Formula  System  Method  Remark  Result
hydrolytic cleavage of the silicon–carbon bond of the low-k organosilicate model compound Si(CH<sub>3</sub>)<sub>3</sub>-CH<sub>3</sub> by H<sub>3</sub>O⁺ in aqueous acid  dissociative mechanism, 3 additional explicit waters, etchant concentration 1 mol/L  ωB97M-V/SMD//B3LYP-D4  this method missed its lab check; probably too high, as the hydronium must stay beside the bond  Gibbs free energy of the reactant complex relative to the separated reactants at 25 °C 32.2 kJ mol⁻¹; Gibbs energy of the first transition state relative to the separated reactants (Si-C breaks and H transfer, 25 °C) 155.8 kJ/mol; ΔG(intermediate) vs. separated reactants (bond broken, site left vacant, 25 °C) 127.5 kJ mol⁻¹; free energy of the second transition state (Si–O bond formation and hydrogen transfer) with respect to the isolated reactants at 25 °C 133.0 kJ mol⁻¹; G(product complex) − G(separated reactants) at 25 °C -55.0 kJ mol⁻¹
α-cristobalite SiO<sub>2</sub>(101) surface with 4.9 single silanols/nm²  etch step (*O)3SiBr + H2O(g) → (*O)2SiBr(OH) + *OH (H2O breaking the Si-O back bond), 1.63 nm² supercell  transition-state theory on HSE06-D3(BJ)//r2SCAN+rVV10 with a ωB97M-V cluster correction  r2SCAN+rVV10 missed its lab check on barriers; a lower path may exist  log10 of the forward rate per vacant site (s⁻¹) from the gas at a reactant partial pressure of 1 Torr and 25 °C -21.0; log10 of the forward rate per vacant site (s⁻¹) from the gas at a reactant partial pressure of 1 Torr and 250 °C -11.2; log10 of the forward rate per vacant site (s⁻¹) from the gas at a reactant partial pressure of 1 Torr and 600 °C -5.9; log₁₀[k(25 °C)/s⁻¹] for reaction from the adsorbed complex -19.8; log₁₀[k(250 °C)/s⁻¹] for reaction from the adsorbed complex -6.3; log₁₀[k(600 °C)/s⁻¹] for reaction from the adsorbed complex 0.9